{"formula": "Mo at the coincidence interface of Rh(111) with N-terminated TiN(111)", "case": "one solute atom per 1.00 nm², matched at 16:13 surface cells, rotated by 13.9°, TiN strained by -0.4% and -0.4%", "xc": "GGA-PBEsol", "remark": "the same calculation in r2SCAN missed its lab check; an idealized interface, with no sites tried inside the TiN", "Rice-Wang strengthening energy per solute atom (positive = strengthening, negative = embrittling), solute remaining on the TiN surface [eV]": 0.42}
{"formula": "In at the Ir(111)/TiN(111) coincidence interface with Ti-terminated TiN", "case": "one solute atom per 1.02 nm², matched at 16:13 surface cells, rotated by 13.9°, TiN strained by 0.8% and 0.8%", "xc": "RPBE", "remark": "the same calculation in r2SCAN missed its lab check; an idealized interface, with no sites tried inside the TiN; the conductor would break within itself first", "Rice-Wang strengthening energy per solute atom (positive = strengthening, negative = embrittling), solute remaining on the TiN surface [eV]": -0.90}
{"formula": "O substituting for N at the Σ5 (210)[001] symmetric tilt grain boundary in rock-salt TiN", "case": "one solute atom per 0.80 nm²", "xc": "RPBE", "remark": "not checked against measurements", "free-surface minus interface segregation energy per solute atom (Rice-Wang, negative = embrittling), with the most stable site on either fracture surface [eV]": -0.39}
{"formula": "Ti at the Σ9 (221)[1-10] symmetric tilt grain boundary in bcc W", "case": "one solute atom per 0.90 nm²", "xc": "r²SCAN", "remark": "only its sign was checked against measurements", "free-surface minus interface segregation energy per solute atom (Rice-Wang, negative = embrittling), with the most stable site on either fracture surface [eV]": -0.58, "change in work of separation per unit area (solute at its most stable site on either fracture surface) [J/m²]": -0.10}
{"formula": "S substituting for Si at the coincidence interface of tetragonal MoSi2(110) with TiN(001)", "case": "one solute atom per 1.06 nm², matched at 6:12 surface cells, rotated by 1.7°, TiN strained by 2.7% and -3.8%", "xc": "r²SCAN", "remark": "this method missed its lab check; an idealized interface, with no sites tried inside the TiN", "Rice-Wang strengthening energy per solute atom (positive = strengthening, negative = embrittling), solute remaining on the TiN surface [eV]": -0.03, "shift in the work of separation per unit interface area due to segregation, for cleavage leaving the solute on TiN [J/m²]": 0.00}
{"formula": "interfacial Mg at coincident Cu(001)/TiN(001)", "case": "one solute atom per 0.83 nm², matched at 13:9 surface cells, rotated by 33.7°, TiN strained by 1.5% and 1.5%", "xc": "RPBE", "remark": "the same calculation in r2SCAN missed its lab check; an idealized interface, with no sites tried inside the TiN", "ΔW_sep per solute atom (Rice-Wang), solute on the Cu fracture surface, negative for embrittlement [eV]": 0.23}
{"formula": "Cu segregant at the coincidence interface between Rh(111) and β-Si3N4(0001)", "case": "one solute atom per 1.56 nm², matched at 25:3 surface cells, rotated by 30°, Si3N4 strained by 2% and 2%", "xc": "RPBE", "remark": "the same calculation in r2SCAN missed its lab check; an idealized interface, with no sites tried inside the Si3N4; the fracture surfaces are metastable; includes a transfer of charge that parted faces wouldn't have", "Rice-Wang strengthening energy per solute atom (positive = strengthening, negative = embrittling), solute remaining on the Si3N4 surface [eV]": 0.83}
{"formula": "Pt segregant at the Σ11 (113)[1-10] STGB in fcc Cu", "case": "one solute atom per 0.85 nm²", "xc": "r²SCAN", "remark": "only its sign was checked against measurements", "free-surface minus interface segregation energy per solute atom (Rice-Wang, negative = embrittling), with the most stable site on either fracture surface [eV]": 0.07, "change in work of separation per unit area (solute at its most stable site on either fracture surface) [J/m²]": 0.01}